DFT results

Mo2RuAl (space group P4mm); DFT (r2SCAN); formation energy: -0.2 eV/atom